amorphous InGaZnO4 cooled from the melt at 3 K/ps, O atom (bonded to 1 In, 1 Ga and 2 Zn at 1.90 to 2.15 Å), melt-quench model no. 8, without defects; r²SCAN (remark: such values missed their lab check; a learned potential made the glass); quadrupole coupling C_Q of ¹⁷O 3.02 MHz; field-gradient asymmetry η 0.47